{"formula": "bixbyite In₂O₃", "sg": "Ia3̄, no. 206", "case": "Pd on the In site, charge 0, spin 1/2, on the In site with 6 O at a mean 2.18 Å, about Ci symmetry, nucleus: In with 6 O at 2.13 to 2.23 Å, 3.32 Å from the atom with the most spin, mean of 2 alike", "xc": "PBEsol on HSE06 geometries", "¹¹⁵In nuclear quadrupole coupling constant [MHz]": 121, "Voronoi atomic spin population ρ [electrons]": 0.000}